| Formula | Symmetry | Case | Functional | Remark | Result |
|---|---|---|---|---|---|
| triclinic Cs₆Na₃Ir₃O₂Cl₁₆ | P1, #1 | intermediate defect pair | r2SCAN | - | total spin moment m_s of the cell 2 μ_B; maximum local spin moment 0.489 μ_B; energy of the pair relative to the two isolated defects -0.031 eV |
| tetragonal MoPt₉Cu₂ | P4/mmm, #123 | neutral missing Pt atom (site 1 of 4), calculated in a cell of 48 atoms | r2SCAN | - | electronic DOS in a window of about ±0.4 eV centered on the Fermi energy 0.924 states/eV per atom |
| trigonal UV₂O₆ | P3̄1m, #162 | - | HSE06 | - | maximum local spin moment 1.161 μ_B |
| triclinic Ni₂Cu₁₃ | P1̄, #2 | - | PBEsol | - | lowest optical phonon frequency at Γ (imaginary shown as negative) 115.8 1/cm |
| Ca2MgPd2 | Immm | (100) surface, 6.5 Å film | vdW-DF-cx | doubtful: it includes the strain energy of another functional's geometry | surface energy γ 1.19 J/m2 |
| L12 PdCu3 | Pm-3m | Sn substituting for Pd, 1 in 8 | PBEsol | - | ΔE_sub 0.03 eV |
| orthorhombic LaYSi₂ | Amm2, #38 | - | HSE06 | - | electronic DOS in a window of about ±0.4 eV centered on the Fermi energy 0.534 states/eV per atom; G_H 56.37 GPa; polycrystalline Young's modulus (Hill) 136.6 GPa; maximum phonon frequency at Γ (simulation cell) 345.5 1/cm; alloy formation enthalpy from the Cmcm parent compounds LaSi and YSi 36.63 meV/atom; ν (Hill average) 0.212 |
| monoclinic Cs₃BP₂(110) slab | C2/c, #15 | 13.2 Å slab | PBEsol | - | surface energy γ 0.19 J/m2 |